Simulation summary

- CdTiCl6 (space group No. 166): DFT (PBE) (remark: doubtful) electron effective mass 2.90 mₑ
- Sn4S2SeTe (space group No. 6), ε_biax = -0.5% in the (001) plane: rev-vdW-DF2 first-shell Se bond distance (max.) 2.832 Å, strain perpendicular to the (001) plane 0.218 %
- Cs4ZnCl6 (space group Im-3m): DFT (PBE) electron effective mass 0.52 mₑ
- Cd3SSe2 (space group I-4m2): PET-OMat-S (machine-learned potential) formation energy per atom -0.63 eV/atom